formula, case, method, remark, ¹⁷O C_Q [MHz]
InGaZnO4 in the amorphous state, "O atom (bonded to 3 Ga and 1 Zn; 3.68 Å from the defect) at an O vacancy holding two H (charge 0; as two H on metals; the missing O was bonded to 2 In, 1 Ga and 1 Zn; nearest metals Ga at 2.1 Å, In at 2.2 Å, Zn at 2.3 Å, In at 2.5 Å and Zn at 3.2 Å)", HSE06 on r2SCAN geometries, such values missed their lab check; a learned potential made the glass, -3.27